| Compound | Space group | Case | Theory | Remark | Result |
|---|---|---|---|---|---|
| quartz (SiO2) | P3_221, #154 | iron-on-silicon substitution | DD-RSH-CAM | less sure for a partly filled d or f shell; the host's gap may be too wide; this method missed its lab check | ε(+/0) − E_v 2.40 eV; E_c − ε(+/0) 8.53 eV; ε(0/-) − E_v 3.61 eV; E_c − ε(0/-) 7.31 eV; ε(-/2-) − E_v 9.60 eV; E_c − ε(-/2-) 1.32 eV |
| cubic Sc2O3 | Ia-3 | Mg on Sc's site, charge -1, on the Sc site with 6 O at 2.12 Å, atom: Sc with 6 O at 2.08 to 2.17 Å, 3.2 Å from the defect | r2SCAN ΔSCF | such values missed their lab check, which had only other elements | Sc 2p core-level shift relative to the same site in the perfect crystal -0.32 eV; Sc 2p BE shift referenced to the mean over Sc sites in the pristine host -0.35 eV; initial-state term of ΔE_B(Sc 2p) (defective minus perfect crystal, same site) -0.32 eV; final-state contribution to the Sc 2p core-level shift relative to the same site in the perfect crystal 0.00 eV |